Calculated properties

Task: estimate the B3LYP-D4/C-PCM result for the acid-hydrolytic rupture of the Si–N linkage of SiF₃-N(SiH₃)₂ (a molecular model of silicon nitride) by H₃O⁺ in aqueous media (no further explicit solvent waters, etchant at 1 M, associative pathway) (remark: this method missed its lab check; with so few waters the barrier may be far off; ωB97M-V's Si-N barriers are far below those from measured etch rates).
Answer: free-energy increase ΔG at 25 °C between the two states identified by ωB97M-V as setting the barrier 110.2 kJ/mol

Q: What does B3LYP-D4/C-PCM give for the aqueous cleavage of the Si-B bond of SiH2(OH)-BH3⁻ (a cluster model of boron-doped silicon) by water (helped by H3PO4) (adduct-free direct pathway, 1 M etchant, 3 added explicit waters) (remark: this method missed its lab check)?
A: The free-energy increase ΔG at 25 °C between the two states identified by ωB97M-V as setting the barrier is 59.0 kJ/mol.

Q: What does B3LYP-D4/C-PCM give for rupture of the Si–O linkage of Si(OSiH₃)(OH)F-OSiH₃ (a molecular model of SiO₂) on attack by HF together with H₃PO₄ in water (3 additional explicit water molecules, 1 M preassociated etchant, associative pathway) (remark: this method missed its lab check)?
A: The free-energy increase ΔG at 25 °C between the two states identified by ωB97M-V as setting the barrier is 43.5 kJ/mol.

Q: What does B3LYP-D4/C-PCM give for HF attack on a Si(OH)₂F-OSiH₃ cluster representing SiO₂ with Si–O bond rupture in aqueous medium (6 extra explicit H2O, [etchant] = 1 M, associative pathway) (remark: this method missed its lab check)?
A: The free-energy increase ΔG at 25 °C between the two states identified by ωB97M-V as setting the barrier is 43.8 kJ/mol.

Task: estimate the B3LYP-D4/C-PCM result for the aqueous cleavage of the Si-N bond of Si(NH2)2(OH)-N(SiH3)2 (a cluster model of silicon nitride) by HO2⁻ (keeping its O-O bond) (3 further explicit waters, etchant at 1 mol/L, associative path) (remark: this method missed its lab check; ωB97M-V's Si-N barriers are far below those from measured etch rates).
Answer: free-energy increase ΔG at 25 °C between the two states identified by ωB97M-V as setting the barrier 57.9 kJ/mol

Q: What does B3LYP-D4/C-PCM give for the aqueous oxidation of the Si-Si bond of Si(OH)3-SiF3 (a cluster model of silicon) by peracetic acid (3 further explicit waters, etchant at 1 mol/L, multistep oxidation) (remark: this method missed its lab check)?
A: The free-energy increase ΔG at 25 °C between the two states identified by ωB97M-V as setting the barrier is 6.7 kJ/mol.

Task: estimate the B3LYP-D4/C-PCM result for the aqueous cleavage of the Ge-O bond of Ge(OH)3-OGe(OH)3 (a cluster model of GeO2) by acid hydrolysis with H3O⁺ (1 further explicit water, etchant at 1 mol/L, associative path) (remark: this method missed its lab check; with so few waters the barrier may be far off).
Answer: free-energy increase ΔG at 25 °C between the two states identified by ωB97M-V as setting the barrier 50.0 kJ/mol

Task: estimate the B3LYP-D4/C-PCM result for the Zn-S bond-breaking step in wet etching of ZnS (modeled by the Zn(OH)(H₂O)₂-SH cluster) by liquid water (hydrolytic cleavage in neat water with 3 additional explicit waters) (remark: this method missed its lab check; the metal has fewer neighbors than in many solids, so may react far more easily than its film; the metal may hold too few waters; ωB97M-V's barriers on metals are below measured ones).
Answer: free-energy increase ΔG at 25 °C between the two states identified by ωB97M-V as setting the barrier 68.2 kJ/mol

Q: What does B3LYP-D4/C-PCM give for Si-C scission of SiF₃-C₂H₅ by undissociated HF in water, modelling a low-k film before or after plasma exposure (3 extra explicit H2O, [etchant] = 1 M, associative pathway) (remark: this method missed its lab check)?
A: The free-energy increase ΔG at 25 °C between the two states identified by ωB97M-V as setting the barrier is 150.6 kJ/mol.

Task: estimate the B3LYP-D4/C-PCM result for the H₃PO₄-promoted aqueous-phase hydrolysis of the Si-N linkage in the Si(OH)₃-N(CH₃)₂ cluster representing SiCN (3 extra explicit H2O, [etchant] = 1 M, associative pathway) (remark: this method missed its lab check; ωB97M-V's Si-N barriers are far below those from measured etch rates).
Answer: free-energy increase ΔG at 25 °C between the two states identified by ωB97M-V as setting the barrier 32.3 kJ/mol

Q: What does B3LYP-D4/C-PCM give for the aqueous cleavage of the Si-O bond of SiH(CH3)2-OSiH3 (a cluster model of a silylated oxide or low-k film) by F⁻ (3 further explicit waters, etchant at 1 mol/L, associative path) (remark: this method missed its lab check)?
A: The free-energy increase ΔG at 25 °C between the two states identified by ωB97M-V as setting the barrier is 82.7 kJ/mol.